Computed values

With r²SCAN, we obtain for an O atom (neighbours Ga at 1.86 Å (which has 4 O), Zn at 2.06 Å (5 O), Zn at 2.13 Å (4 O), Zn at 2.15 Å (4 O); 2.4 Å from the defect) at interstitial H (charge 0; as H on metal; nearest metals Zn at 1.7 Å, Zn at 1.7 Å, Zn at 2.6 Å, Zn at 2.7 Å and Zn at 3.0 Å) in InGaZnO4 (amorphous, quench rate = 270 K/ps) (remark: a learned potential made the glass; this form is never the stable one in HSE06) a ¹⁷O isotropic hfcc of -36.0 MHz, a smallest-magnitude ¹⁷O A-tensor principal component of -21.4 MHz, an intermediate-magnitude principal value of the ¹⁷O hyperfine tensor of -21.5 MHz and a largest-magnitude principal value of the ¹⁷O hyperfine tensor of -65.1 MHz.